Computed values

Formula  Space group  Case  Functional  Lowest optical phonon frequency at Γ (imaginary shown as negative) [cm⁻¹]
Zn3In2O6  No. 160  +3% biaxial strain in the (0001) plane  r2SCAN  57.11
LuHBrI  P63mc  -  vdW-DF  13.96